With ωB97M-V//r²SCAN+rVV10, we obtain for the reaction O-[C3H9Si]* + HfCl4 → O-HfCl3* + [C3H9Si]Cl at a full inhibitor layer of (dimethylamino)trimethylsilane (bound by SiMe3(NMe2) + H* → SiC3H9* + C2H7N; 2.8 per nm²), less one molecule per cell, on a-SiO2 (4.1 OH/nm²) (in-plane cell area 1.45 nm²) (remark: not checked against measurements; one patch of a glass that a learned potential made; the slab has a lower form) a transition-state energy (relative to the separated reactants) of 0.38 eV, an activation barrier (from the adsorbed state) of 1.42 eV, a reaction energy (from the separated reactants to the adsorbed products) of -0.96 eV and a reaction energy (from the separated reactants to the separated products) of -0.30 eV.
With rev-vdW-DF2//r²SCAN+rVV10, we obtain for the reaction HfCl4 → HfCl3* + Cl* at a full inhibitor layer of 1,3-diisopropylimidazol-2-ylidene (bound by IiPr → C9H15N2* + ½ H2; 1.3 per nm²) on bare W(110) (1.48 nm² cell) (remark: not checked against measurements) a transition-state energy (relative to the separated reactants) of -2.04 eV, an activation barrier (from the adsorbed state) of 0.02 eV, a shift of the transition-state energy by the inhibitor (inhibited less uninhibited surface, each at its best site) of 0.58 eV and a reaction energy (from the separated reactants to the adsorbed products) of -2.26 eV.
Calculations on the reaction [C5HF6O2]* + Ru(tmm)(CO)3 → [C5HF6O2]Ru(tmm)(CO)2* + CO (Ru(tmm)(CO)3 = tricarbonyl(trimethylenemethane)ruthenium) at a full inhibitor layer of hexafluoroacetylacetone (enol) (bound by Hhfac + NH2* → C5HO2F6* + NH3; 1.7 per nm²), less one molecule per cell, on amorphous Si3N4 film surface with NH2 and NH site densities of 4.3 and 4.3 nm⁻², respectively (in-plane cell area 1.16 nm²) with rev-vdW-DF2//r²SCAN+rVV10 (remark: not checked against measurements; its edge-sharing tetrahedra may be unusually reactive; one patch of a glass that a learned potential made; the slab has a lower form) yield a transition-state energy (relative to the separated reactants) of 1.30 eV, an activation barrier (from the adsorbed state) of 1.96 eV, a reaction energy (from the separated reactants to the adsorbed products) of 0.79 eV and a reaction energy (from the separated reactants to the separated products) of 0.99 eV.
With r²SCAN+rVV10, we obtain for the reaction [C8H17S]* + MoO2Cl2 → Cl* + [C8H17S]MoO2Cl at a full inhibitor layer of 1-octanethiol (bound by OctSH + OH* → C8H17S* + H2O; 4.5 per nm²), less one molecule per cell, on amorphous Al2O3 with 7.2 OH per nm² (1.11 nm² cell) (remark: not checked against measurements; from a constrained structure, not a true saddle; one patch of a glass that a learned potential made; the slab has a lower form; the true top may be higher) a transition-state energy (relative to the separated reactants) of -0.53 eV and an activation barrier (from the adsorbed state) of 0.44 eV.